{"compound": "orthorhombic Cu6SbAsSe8", "space_group": "Amm2, No. 38", "system": "+1.5% biaxial strain in the (001) plane", "method": "GGA-PBEsol", "mean atomic volume [Å³/atom]": 21.8}
{"compound": "trigonal Mg4S2SeTe", "space_group": "P3m1, No. 156", "system": "-4.5% biaxial strain in the (0001) plane", "method": "GGA-PBE", "mean atomic volume [Å³/atom]": 25.1}